[DD-PBE0 on HSE06 geometries] zinc-blende GaP (F-43m), Hg on Ga's site, charge 0, spin 1/2, about Cs symmetry, nucleus: P with 4 Ga at 2.35 to 2.37 Å, 3.76 Å from the atom with the most spin (remark: probably depends on the cell's size; sensitive to the k-mesh; the isotropic part lacks core polarization): isotropic ³¹P hyperfine coupling a = 8.55 MHz, axial ³¹P hyperfine coupling b (A∥ = a + 2b) = 11.4 MHz